Computed values

DFT-r2SCAN run on Y2Ir3Cu (space group No. 166) finished: 400–700 nm absorption cross section per volume of a sphere in water in the small-particle limit = 14 μm²/μm³, 700–1350 nm absorption cross section per volume of a sphere in water in the small-particle limit = 4.6 μm²/μm³